Computed values

Au2PtMg3(101) surface [No. 123], 6.0-Å-thick slab
functional: PBEsol
surface energy γ: 1.3 J/m²

SnTi2 [No. 194], Ag substituting for Sn, 1 out of 12
functional: r²SCAN
cell length a: 4.719 Å
unit-cell edge length c: 5.631 Å
average bond length at the dopant site (11 nearest neighbors): 2.910 Å
relative change in mean atomic volume: -0.255 %

cinnabar (HgS) [P3221], Ir substituting for Hg, 1 in 12
functional: r²SCAN
cell spin magnetic moment: 1 μB
highest spin magnetic moment among all atomic sites: 0.464 μB

CuRhYLa(110) surface [No. 216], 12.3-Å-thick slab
functional: HSE06
E_vac − E_F: 2.8 eV

RuAsSe [P21]
functional: PBEsol
lowest zone-center optical phonon frequency (negative if imaginary): 114.9 1/cm

Cu3Au4Ni [No. 47]
functional: PBEsol
electronic DOS in a window of about ±0.4 eV centered on the Fermi energy: 0.490 states/eV per atom

InBi [P-6m2]
functional: PBEsol
remark: doubtful: the cells may differ in a second way, such as a distortion that only some of them made, so their differences needn't come from the stated change
electronic DOS in a window of about ±0.4 eV centered on the Fermi energy: 0.514 states/eV per atom

In2Al3Ga3Te4S4 [Cm]
functional: HSE06+D3
mean Ga–neighbor distance (4 nearest neighbors): 2.526 Å
mean Al–neighbor distance (4 nearest neighbors): 2.471 Å

Ga4In2TeS3Se2 [No. 8]
functional: r2SCAN-L
harmonic average of the effective mass of holes over crystal directions: 0.883 m_e

AlSe [P63mc], As substituting for Se (site 4 of 4), 1 in 24
functional: r2SCAN+D3(BJ)
ΔE_sub: 2.0 eV

TaHf2S3Se3 [No. 146], sheet, 2L
functional: r2SCAN+rVV10
electronic DOS in a window of about ±0.2 eV centered on the Fermi energy: 0.417 states/eV per atom

CuInAl [No. 46]
functional: r2SCAN+D3(BJ)
calculated energy gap: 0.0 eV

ordered CdSe0.25Te0.75 [No. 38]
functional: PET-OMAD-S (machine-learned potential)
volume: 33 Å3/atom

YB2C2(101) surface [No. 140], 10.6-Å-thick slab
functional: TASK
E_vac − E_F: 2.5 eV

TeP2O6F2 [No. 147], sheet, 1 layer thick
functional: N12-SX
calculated energy gap: 5.6 eV

In3GaPAs3 [P3m1], (11-20) surface, 4.2 Å film
functional: HSE06
avg. NN distance r_NN: 2.483 Å
geometric slab thickness excluding atomic radii: 2.789 Å
min. internuclear distance: 2.404 Å

Pd2LaMg(11-20) surface [No. 166], 9.0-Å-thick slab
functional: HISS
electronic DOS in a window of about ±0.2 eV centered on the Fermi energy: 0.479 states/eV per atom

Ni4Yb2AsP3 [No. 38]
functional: HSE06
volume: 14 Å3/atom

Au3BaGe(100) surface [No. 107], 4.7-Å-thick slab
functional: r²SCAN
E_vac − E_F: 3.4 eV

wurtzstannite ZnCu2SiSe4, Fe substituting for Zn, 1 out of 4
functional: LDA
cell spin magnetic moment: 4 μB
highest spin magnetic moment among all atomic sites: 3.015 μB

VCsP2S7 [No. 5], Sb substituting for P, 1 out of 6
functional: HSE06
calculated maximum gap around the Fermi energy: 1.319 eV
calculated energy separation between the highest filled and lowest empty states: 1.319 eV
cell spin magnetic moment: 4 μB
highest spin magnetic moment among all atomic sites: 1.847 μB

BiBaLi(11-20) surface [No. 194], 5.0-Å-thick slab
functional: vdW-DF-cx
ionization potential: 2.4 eV

Li2O(311) surface [No. 225], 18.0-Å-thick slab
functional: mBEEF
ionization potential: 4.6 eV

In3Al5P6Sb2 [Cm], neutral Sb vacancy (next to 4 Al), 48-atom cell, from the pure elements
functional: r²SCAN
formation energy E_f: 2.1 eV